First-principles data

compound	symmetry	theory	calculated VBM–CBM gap [eV]
VMoTe2Cl2	P3m1, #156	HSE	1.51
Tl2ZnSiTe4	I-42m, #121	r2SCAN+rVV10	0.75
Rh2S	Fm-3m, #225	r²SCAN	0.00
SrBr2	Pbca	HSE	5.72
ZnAlAsSe	Pmm2, #25	r2SCAN+rVV10	1.24
Sc2Os3Al	P63/mmc, #194	LDA	0.00
Hf(CN2)2	Fddd, #70	HSE	3.62
Sr2HfSe4	Pbam, #55	HSE	1.82
Ca7(CN2)3F8	C2/m, #12	r2SCANh	4.92
PtHfO4	Cmmm, #65	an optimally tuned hybrid with spin-orbit coupling	2.42
Li5Sr2Mg2O2F9	Cmcm, #63	r²SCAN	2.77
BONH2	Pna21, #33	HSE	7.21